{"compound": "LaScAl₂(110) slab", "space_group": "No. 123", "system": "12.5 Å thick film", "method": "DFT-HSE06", "average DOS within approximately ±0.2 eV of the Fermi level [states/eV per atom]": 0.480}
{"compound": "InNiGe", "space_group": "F-43m", "system": "(110) surface, 6.3 Å film", "method": "DFT-r2SCAN", "average DOS within approximately ±0.2 eV of the Fermi level [states/eV per atom]": 0.492}
{"compound": "MgPd₆Ga₈(0001) slab", "space_group": "No. 148", "system": "10.3 Å thick film", "method": "DFT-r2SCAN", "remark": "doubtful", "average DOS within approximately ±0.2 eV of the Fermi level [states/eV per atom]": 0.293}
{"compound": "Zr₃NbBi", "system": "thin (001)-oriented layer, thickness: approx. 11 Å, indexing: ordered cell, substitution: Sb for outermost Bi", "method": "WC", "average DOS within approximately ±0.2 eV of the Fermi level [states/eV per atom]": 1.302}
{"compound": "VPd(110) slab", "space_group": "No. 123", "system": "9.4 Å thick film", "method": "DFT-r2SCAN", "average DOS within approximately ±0.2 eV of the Fermi level [states/eV per atom]": 1.223}
{"compound": "Sc₅Pt₄Ga", "space_group": "No. 123", "method": "DFT-PBEsol", "average DOS within approximately ±0.2 eV of the Fermi level [states/eV per atom]": 0.630}
{"compound": "CrTaC2", "space_group": "P4/mmm", "system": "(110) surface, 8.6 Å film", "method": "HISS", "average DOS within approximately ±0.2 eV of the Fermi level [states/eV per atom]": 0.155, "degree of spin polarisation around EF [%]": 40.20, "largest on-site spin moment [μB]": 2.542}
{"compound": "TaSnSe₄", "space_group": "No. 12", "method": "DFT-r2SCAN", "average DOS within approximately ±0.2 eV of the Fermi level [states/eV per atom]": 0.384}
{"compound": "Ti2AlN", "space_group": "P63/mmc", "system": "(10-10) surface, 5.1 Å film", "method": "DFT (LDA)", "average DOS within approximately ±0.2 eV of the Fermi level [states/eV per atom]": 0.860}
{"compound": "Ba2CoN2", "system": "(001) film, about 13 Å thick (on the ordered crystal's own axes), with P for the outermost N", "method": "DFT-r2SCAN", "average DOS within approximately ±0.2 eV of the Fermi level [states/eV per atom]": 0.157, "degree of spin polarisation around EF [%]": 30.10, "largest on-site spin moment [μB]": 2.234}
{"compound": "alpha-polonium(311) slab", "system": "8.0 Å thick film", "method": "DFT-HSE06", "average DOS within approximately ±0.2 eV of the Fermi level [states/eV per atom]": 0.264}
{"compound": "Ca₃Pd₂In₃Ge", "space_group": "No. 189", "method": "r2SCAN+D3(BJ)-ATM", "remark": "doubtful", "average DOS within approximately ±0.2 eV of the Fermi level [states/eV per atom]": 0.353}